r2SCAN with HSE06's shift predicts that non-crystalline Hf0.53Al0.47O1.765 (remark: a learned potential made the glass) has a calculated Tauc gap of 5.82 eV and a refractive index at 633 nm of 1.919. r2SCAN with HSE06's shift predicts that amorphous Bi68Pb32 oxide (remark: a learned potential made the glass) has a calculated Tauc gap of 2.82 eV and a refractive index at 633 nm of 2.328.